Calculated properties

[DFT-r2SCAN] Sc4SiN3 [P63/mmc]: shear modulus = 124 GPa, Young's modulus = 298 GPa
[DFT-PBEsol] ScTi2N3 [P-3m1]: bulk modulus = 270 GPa
[DFT-r2SCAN] YWN3 [C2/c]: energy of the cheapest swap of two unlike atoms = 3.76 eV
[the study of doping limits (r²SCAN+rVV10, against HSE06's band edges)] Zn2SbI [I-42d]: n-type doping limit below the conduction-band bottom = 0.83 eV, p-type doping limit above the valence-band top = 0.27 eV
[DFT-r2SCAN] ZrPd2P2 [P-3m1]: density = 7.34 g/cm³, energy above competing phases = 25 meV/atom, cohesive energy = 5.03 eV/atom, states at Fermi level = 0.65 per eV per atom
[DFT-r2SCAN] GdIr [Cmcm]: volume = 21.9 Å³/atom
[DFT-r2SCAN] U3Co2Si7 [Cmmm]: mean energy of a set of vacancies = 1.07 eV
[r²SCAN+rVV10] NiGe3S8F48 [C2/m]: density = 2.92 g/cm³, energy above competing phases = 57 meV/atom, cohesive energy = 3.42 eV/atom
[DFT-r2SCAN] Th3RuTe2 [C2/m]: formation energy = -1.11 eV/atom
[r²SCAN+U] BaNiTeO6 [P312], v_{Ni}^0: change of the net moment by a vacancy = 0.00 μB
[DFT (LDA)] TaRu5 [P-62m], (11-21) surface: surface energy = 3.21 J/m2
[DFT-r2SCAN] Ce2Zr2O7 [Fd-3m] (remark: the magnetic order is undecided): largest atomic moment = 0.93 μB, magnetisation = 0.15 T, lead of parallel spins over the best other order = 0.0 meV per magnetic atom
[r²SCAN+rVV10] Cd4TeSe3(122) surface [Pmm2]: surface energy = 0.44 J/m2
[DFT-HSE06] calcium metaborate [Pbcn]: computed least direct gap = 7.29 eV
[DFT-r2SCAN] Ba2MoN3 [Cmce]: states at Fermi level = 0.37 per eV per atom
[DFT-r2SCAN] HfZrCo4B4 [P4/mmm]: shear modulus = 176 GPa, Young's modulus = 428 GPa
[DFT-r2SCAN] beta-uranium disilicide [P6/mmm]: mean energy of a set of vacancies = 1.09 eV
[r²SCAN+rVV10] BaZnBi2 [I4/mmm]: elongation of the equilibrium shape = 1.03, flatness of the equilibrium shape = 1, share of the equilibrium shape on its main form of face = 42 %, mean surface energy of the equilibrium shape = 0.58 J/m², formation energy of a 5 nm particle = -0.479 eV per atom, sphericity of the equilibrium shape = 0.95
[HSEsol] SiCH4Br [Pbca]: net magnetic moment = 0.00 μB/atom
[DFT-r2SCAN] Pd5CuAs [P4/mmm]: shear modulus = 54 GPa, Young's modulus = 146 GPa
[HSE06+D3] MoSe7F48 [R-3]: net magnetic moment = 0.00 μB/atom
[DFT-r2SCAN] potassium zirconate [Pnma]: bulk modulus = 50 GPa
[DFT-r2SCAN] ScTiO [P3m1]: computed band gap = 0.00 eV
[band alignment (HSE06, as a correction to r²SCAN+rVV10)] GdBiSe3(101) surface [Pnma], against: GaAs: barrier for electrons from GaAs by HSE06 at the most stable face = -0.34 eV, barrier for holes from GaAs by HSE06 at the most stable face = 0.82 eV, limiting barrier from GaAs by HSE06 = -0.34 eV